Computed values

Crystal & Space group & Theory & Result \\
\hline
Sr3Au2 & R-3, #148 & r²SCAN & shear modulus G 11.3 GPa; E 30.1 GPa; Poisson's ratio 0.33; crystal density 6.56 g/cm³; B 29.4 GPa; elastic anisotropy (universal index) 0.17 \\
Hf4AuZnC2 & P-6m2 & r²SCAN & shear modulus G 78.3 GPa; E 200 GPa; Poisson's ratio 0.28; crystal density 12.7 g/cm³; B 148 GPa; elastic anisotropy (universal index) 0.26 \\
TiTaZn4 & F-43m, #216 & r²SCAN & C11 261 GPa; C12 82.2 GPa; C44 75.2 GPa \\
Y3Mg3RhGa2 & P-62m & r²SCAN & bare conduction-electron plasma energy E_p 3.46 eV; minimum unscreened ħω_p over polarizations 3.11 eV; lowest plasmon energy 13.28 eV; −ε′/ε″ (633 nm) 0.08; solar absorptance of an opaque sample 42 %; visible light transmission (VLT) through a 10 nm film 25 % \\